formula & space group & case & functional & result \\
\hline
MnBi(11$\bar{2}$0) & P6$_3$/mmc & 4.2 Å thick film & DFT (PBEsol) & density of states within about 0.2 eV of the Fermi energy 0.693 states/eV per atom; spin polarisation near the Fermi level 5.73 %; maximum atom-resolved spin moment 3.493 Bohr magnetons \\
Cu$_2$NiSn(100) & Pmn2$_1$ & 4.3 Å thick film & DFT (PBEsol) & density of states within about 0.2 eV of the Fermi energy 0.608 states/eV per atom \\